Calculated properties

amorphous mixed oxide of indium, gallium and zinc in the atomic proportions 1:4:1, Ga atom (bonded to 4 O; 3.44 Å from the defect) at an O vacancy with one H 2.0 Å away (charge -1; as H on metal; the missing O was bonded to 1 In and 2 Ga; the metals nearest to the vacant site are Ga at 1.5 Å, In at 1.6 Å, Ga at 2.3 Å, Ga at 3.3 Å and Zn at 3.6 Å)
functional: r2SCAN
remark: not checked against measurements; a learned potential made the glass; metals trap two of the electrons, and in HSE06 such forms are almost never as stable as charge +1; without the cell's charged background, about 0.2 eV higher per unit of positive charge; with the core hole its sign may differ
initial-state Ga 1s core-level binding energy shift relative to the Ga average in the defect-free film: 0.14 eV
defect-induced initial-state shift in the Ga 1s binding energy of the same atom: -0.02 eV

amorphous ternary oxide containing indium and gallium in a mole ratio of 1 to 1, Ga atom (bonded to 4 O; 3.89 Å from the defect) at an O vacancy holding one H (charge +1; as H on metal; the missing O was bonded to 3 In and 1 Ga; nearest metals Ga at 1.9 Å, In at 2.3 Å, In at 2.6 Å, In at 2.7 Å and Ga at 3.6 Å)
functional: r2SCAN
remark: not checked against measurements; a learned potential made the glass; without the cell's charged background, about 0.2 eV higher per unit of positive charge; with the core hole its sign may differ
initial-state Ga 1s core-level binding energy shift relative to the Ga average in the defect-free film: 0.12 eV
defect-induced initial-state shift in the Ga 1s binding energy of the same atom: 0.12 eV

InGaZnO4 with an amorphous structure, Ga atom (bonded to 4 O; 3.91 Å from the defect) at an O vacancy holding one H (charge -1; as H on metal; the missing O was bonded to 1 In, 2 Ga and 1 Zn; nearest metals Zn at 1.9 Å, Ga at 1.9 Å, In at 2.5 Å, Ga at 2.9 Å and Ga at 3.1 Å)
functional: r2SCAN
remark: not checked against measurements; a learned potential made the glass; it may ionize in a larger cell; metals trap two of the electrons, and in HSE06 such forms are almost never as stable as charge +1; includes a lasting rearrangement of the glass; without the cell's charged background, about 0.2 eV higher per unit of positive charge; with the core hole its sign may differ
initial-state Ga 1s core-level binding energy shift relative to the Ga average in the defect-free film: 0.02 eV
defect-induced initial-state shift in the Ga 1s binding energy of the same atom: 0.16 eV

amorphous ternary oxide containing gallium and zinc in a mole ratio of 5 to 1, Ga atom (neighbours O at 1.83, 1.94, 1.98 and 2.20 Å; H at 1.55 Å; nearest metal Ga at 3.00 Å; 1.55 Å from the defect) at interstitial H (charge -1; as H on metal; nearest metals Ga at 1.5 Å, Ga at 2.4 Å, Ga at 2.6 Å, Ga at 3.0 Å and Ga at 3.1 Å)
functional: r2SCAN
remark: not checked against measurements; a learned potential made the glass; usually not the lowest form at this charge; without the cell's charged background, about 0.2 eV higher per unit of positive charge; with the core hole its sign may differ
initial-state Ga 1s core-level binding energy shift relative to the Ga average in the defect-free film: -0.62 eV
defect-induced initial-state shift in the Ga 1s binding energy of the same atom: -0.56 eV

amorphous ternary oxide containing gallium and zinc in a mole ratio of 2 to 1, Ga atom (bonded to 4 O; 3.31 Å from the defect) at an O vacancy holding one H (charge +1; as H on metal; the missing O was bonded to 2 Ga and 2 Zn; nearest metals Ga at 1.7 Å, Ga at 2.2 Å, Zn at 2.5 Å, Zn at 2.5 Å and Zn at 2.9 Å)
functional: r2SCAN
remark: not checked against measurements; a learned potential made the glass; without the cell's charged background, about 0.2 eV higher per unit of positive charge; with the core hole its sign may differ
initial-state Ga 1s core-level binding energy shift relative to the Ga average in the defect-free film: -0.09 eV
defect-induced initial-state shift in the Ga 1s binding energy of the same atom: 0.29 eV

amorphous mixed oxide of indium, gallium and zinc in the atomic proportions 1:3:6, Ga atom (bonded to 5 O; 3.53 Å from the defect) at an O vacancy holding one H (charge -1; as H on metal; the missing O was bonded to 1 In, 1 Ga and 2 Zn; nearest metals Zn at 1.5 Å, Ga at 1.7 Å, Zn at 2.0 Å, In at 2.6 Å and Ga at 3.5 Å)
functional: r2SCAN
remark: not checked against measurements; a learned potential made the glass; metals trap two of the electrons, and in HSE06 such forms are almost never as stable as charge +1; without the cell's charged background, about 0.2 eV higher per unit of positive charge; with the core hole its sign may differ
initial-state Ga 1s core-level binding energy shift relative to the Ga average in the defect-free film: 0.20 eV
defect-induced initial-state shift in the Ga 1s binding energy of the same atom: -0.31 eV

amorphous ternary oxide containing indium and gallium in a mole ratio of 1 to 5, Ga atom (bonded to 4 O; 3.29 Å from the defect) at interstitial H (charge -1; as H on metal; nearest metals Ga at 1.6 Å, Ga at 2.3 Å, Ga at 2.4 Å, Ga at 2.8 Å and Ga at 3.0 Å)
functional: r2SCAN
remark: not checked against measurements; a learned potential made the glass; usually not the lowest form at this charge; without the cell's charged background, about 0.2 eV higher per unit of positive charge; with the core hole its sign may differ
initial-state Ga 1s core-level binding energy shift relative to the Ga average in the defect-free film: 0.16 eV
defect-induced initial-state shift in the Ga 1s binding energy of the same atom: 0.06 eV

Ga2O3 with an amorphous structure, Ga atom (neighbours O at 1.83, 1.87 and 1.87 Å; H at 1.69 Å; nearest metal Ga at 2.99 Å; 1.69 Å from the defect) at an O vacancy holding one H (charge +1; as H on metal; the missing O was bonded to 3 Ga; nearest metals Ga at 1.7 Å, Ga at 1.9 Å, Ga at 2.8 Å, Ga at 2.9 Å and Ga at 3.2 Å)
functional: r2SCAN
remark: not checked against measurements; a learned potential made the glass; without the cell's charged background, about 0.2 eV higher per unit of positive charge; with the core hole its sign may differ
initial-state Ga 1s core-level binding energy shift relative to the Ga average in the defect-free film: 0.42 eV
defect-induced initial-state shift in the Ga 1s binding energy of the same atom: 0.43 eV

amorphous In-Ga-Zn oxide (In:Ga:Zn = 3:2:1), Ga atom (bonded to 4 O; 2.46 Å from the defect) at interstitial H (charge -1; as H on metal; nearest metals In at 1.8 Å, Ga at 2.5 Å, Zn at 2.7 Å, In at 3.0 Å and Ga at 3.1 Å)
functional: r2SCAN
remark: not checked against measurements; a learned potential made the glass; usually not the lowest form at this charge; without the cell's charged background, about 0.2 eV higher per unit of positive charge; with the core hole its sign may differ
initial-state Ga 1s core-level binding energy shift relative to the Ga average in the defect-free film: -0.32 eV
defect-induced initial-state shift in the Ga 1s binding energy of the same atom: -0.12 eV

amorphous In-Ga-Zn oxide (In:Ga:Zn = 1:2:1), Ga atom (bonded to 4 O; 3.93 Å from the defect) at an O vacancy with one H 3.3 Å away (charge -1; as H on metal; the missing O was bonded to 2 Ga and 1 Zn; the metals nearest to the vacant site are In at 1.5 Å, Ga at 1.8 Å, Zn at 2.1 Å, In at 3.2 Å and Ga at 3.3 Å)
functional: r2SCAN
remark: not checked against measurements; a learned potential made the glass; metals trap two of the electrons, and in HSE06 such forms are almost never as stable as charge +1; without the cell's charged background, about 0.2 eV higher per unit of positive charge; with the core hole its sign may differ
initial-state Ga 1s core-level binding energy shift relative to the Ga average in the defect-free film: 0.23 eV
defect-induced initial-state shift in the Ga 1s binding energy of the same atom: 0.04 eV

amorphous mixed oxide of indium, gallium and zinc in the atomic proportions 2:1:3, Ga atom (bonded to 5 O; 3.26 Å from the defect) at two interstitial H from a split H2 (charge 0; as one H on metal and a hydroxyl; the metals nearest to either H are Zn at 1.7 Å, Zn at 1.8 Å, Zn at 2.2 Å, In at 2.6 Å and In at 2.8 Å)
functional: r2SCAN
remark: not checked against measurements; a learned potential made the glass; with the core hole its sign may differ
initial-state Ga 1s core-level binding energy shift relative to the Ga average in the defect-free film: 0.08 eV
defect-induced initial-state shift in the Ga 1s binding energy of the same atom: 0.00 eV

amorphous In-Ga oxide (In:Ga = 2:1), Ga atom (bonded to 4 O; 3.32 Å from the defect) at two interstitial H from a split H2 (charge 0; as one H on metal and a hydroxyl; the metals nearest to either H are In at 1.7 Å, Ga at 2.5 Å, In at 2.7 Å, In at 2.8 Å and In at 3.0 Å)
functional: r2SCAN
remark: not checked against measurements; a learned potential made the glass; with the core hole its sign may differ
initial-state Ga 1s core-level binding energy shift relative to the Ga average in the defect-free film: -0.01 eV
defect-induced initial-state shift in the Ga 1s binding energy of the same atom: -0.22 eV

amorphous mixed oxide of indium, gallium and zinc in the atomic proportions 2:3:1, Ga atom (bonded to 5 O; 3.31 Å from the defect) at interstitial H (charge +1; as a hydroxyl; nearest metals Ga at 2.3 Å, Ga at 2.5 Å, Ga at 2.5 Å, Ga at 2.9 Å and Zn at 3.0 Å)
functional: r2SCAN
remark: not checked against measurements; a learned potential made the glass; includes a lasting rearrangement of the glass; without the cell's charged background, about 0.2 eV higher per unit of positive charge; with the core hole its sign may differ
initial-state Ga 1s core-level binding energy shift relative to the Ga average in the defect-free film: 0.03 eV
defect-induced initial-state shift in the Ga 1s binding energy of the same atom: 0.11 eV

amorphous mixed oxide of indium, gallium and zinc in the atomic proportions 1:3:2, Ga atom (bonded to 4 O; 2.96 Å from the defect) at an O vacancy with one H 3.6 Å away (charge -1; as H on metal; the missing O was bonded to 1 Ga and 3 Zn; the metals nearest to the vacant site are Zn at 1.2 Å, Ga at 1.6 Å, Zn at 2.4 Å, Ga at 3.0 Å and Ga at 3.5 Å)
functional: r2SCAN
remark: not checked against measurements; a learned potential made the glass; metals trap two of the electrons, and in HSE06 such forms are almost never as stable as charge +1; without the cell's charged background, about 0.2 eV higher per unit of positive charge; with the core hole its sign may differ
initial-state Ga 1s core-level binding energy shift relative to the Ga average in the defect-free film: -0.23 eV
defect-induced initial-state shift in the Ga 1s binding energy of the same atom: -0.35 eV

amorphous mixed oxide of indium, gallium and zinc in the atomic proportions 1:1:2, Ga atom (with a share of the trapped electrons; neighbours O at 1.86, 1.89 and 1.94 Å; nearest metal Ga at 2.48 Å; 1.39 Å from the defect) at an O vacancy with one H 2.1 Å away (charge -1; as H on metal; the missing O was bonded to 2 Ga and 1 Zn; the metals nearest to the vacant site are Ga at 1.4 Å, Ga at 1.4 Å, Zn at 2.1 Å, In at 3.1 Å and Zn at 3.1 Å)
functional: r2SCAN
remark: not checked against measurements; a learned potential made the glass; metals trap two of the electrons, and in HSE06 such forms are almost never as stable as charge +1; without the cell's charged background, about 0.2 eV higher per unit of positive charge; with the core hole its sign may differ
initial-state Ga 1s core-level binding energy shift relative to the Ga average in the defect-free film: -0.13 eV
defect-induced initial-state shift in the Ga 1s binding energy of the same atom: 0.16 eV

amorphous Ga-Zn oxide (Ga:Zn = 1:1), Ga atom (bonded to 4 O; 3.44 Å from the defect) at interstitial H (charge -1; as a hydroxyl; nearest metals Ga at 2.5 Å, Ga at 2.6 Å, Zn at 2.6 Å, Zn at 2.9 Å and Zn at 3.4 Å)
functional: r2SCAN
remark: not checked against measurements; a learned potential made the glass; metals trap two of the electrons; includes a lasting rearrangement of the glass; without the cell's charged background, about 0.2 eV higher per unit of positive charge; with the core hole its sign may differ
initial-state Ga 1s core-level binding energy shift relative to the Ga average in the defect-free film: -0.15 eV
defect-induced initial-state shift in the Ga 1s binding energy of the same atom: -0.38 eV